Within DFT (r2SCAN), Zr₄TiBi (space group C2/c) is found to have an atomic volume of 23 Å^3/atom.
TlTaO₄ (space group P2/c) was studied in DFT (r2SCAN), where its atomic volume equals 13 Å^3/atom.
Within DFT (r2SCAN), LaIr₂Si₄ (space group Pnma) is found to have an atomic volume of 17 Å^3/atom.
Y₃Fe₇B₂ (space group R3̄m) was studied in DFT (r2SCAN), where its atomic volume equals 14 Å^3/atom.